Computed values

compound	symmetry	system	method	remark	result
Zr3TiN4(210)	Pm-3m, No. 221	Zr2N2-terminated, with ZrTiN2 beneath	r2SCAN meta-GGA	-	work function 2.42 eV
CuAl2AsSe2	I-4m2	(001) surface, ending in half a plane of Cu over Se, from the bulk band edges	r2SCAN meta-GGA	-	electron affinity 3.68 eV
ScAlO3 perovskite	-	Cl_O center, Wyckoff position 4c at (0.46, 0.25, 0.62), growth conditions giving the defect its lowest formation energy	r2SCAN with HSE06 band edges	further charges may be stable	formation energy with Fermi level in mid gap 2.50 eV
CdGaAsS	R3m	S vacancy, in the growth that favours it most	r2SCAN with HSE06 band edges	-	formation energy with Fermi level in mid gap 1.08 eV